First-principles data

formula & space group & functional & net spin moment [μB/atom] \\
\hline
ZrMoGe & P-62m, #189 & r2SCAN & 0.26 \\